Simulation summary

When AlCo2Si (P21) is calculated with N12 (remark: doubtful: it includes the strain energy of another functional's geometry), the excess enthalpy over a mechanical mixture of P213 CoSi and P213 CoAl is -37.90 meV per atom.